Simulation summary

Within DFT-r2SCAN, Be8GeSi2As2Se7 (No. 31) is found to have a total magnetic moment per atom of 0.00 μB per atom.

Within DFT-r2SCAN, orthorhombic VPO4 (No. 63) is found to have a total magnetic moment per atom of 0.00 μB per atom.

CaPt3Si (No. 99) was studied in DFT-r2SCAN, where its total magnetic moment per atom equals 0.00 μB per atom.

Within DFT-r2SCAN, AuIn5S8 (No. 216) is found to have a total magnetic moment per atom of 0.00 μB per atom.

Within DFT-r2SCAN, Li2BaTe2 (No. 62) is found to have a total magnetic moment per atom of 0.00 μB per atom.

Within r2SCAN+U, V2WO8 (No. 59) is found to have a total magnetic moment per atom of 0.00 μB per atom.

Within optB86b-vdW, CsNdCuTe3 (No. 36) (remark: 4f moments left out) is found to have a total magnetic moment per atom of 0.00 μB per atom.

Within DFT-HSE06, monoclinic Sr2CaWO6 is found to have a total magnetic moment per atom of 0.00 μB per atom.